Computed values

compound & case & functional & remark & thermochemical threshold energy at 0 K [eV] \\
\hline
gas-phase electron-impact dissociative ionization e + HfF$_3$ → HfF$_2$⁺ + F + 2e & - & PBE0-D3(BJ)//ωB97X-D3(BJ) & not checked against measurements & 14.27 \\
gas-phase ion-pair formation e⁻ + In(CH2tBu)Cl2 → InCl2⁻ + CH2tBu⁺ (rearranged) + e⁻ & - & B2GP-PLYP-D3(BJ)//ωB97X-D3(BJ) & not checked against measurements & 5.77 \\
gas-phase dissociative ionization e⁻ + SnCl3(OSiMe3) → SnCl2(OSiMe3)⁺ (rearranged) + Cl + 2 e⁻ & - & ωB97M-V//ωB97X-D3(BJ) & not checked against measurements & 10.33 \\
the gas-phase dissociative electron attachment e⁻ + i-C3F7CN → CF3CFCN⁻ + CF3 & parent molecule: heptafluoroisobutyronitrile & r²SCAN-D4//ωB97X-D3(BJ) & not checked against measurements & 0.52 \\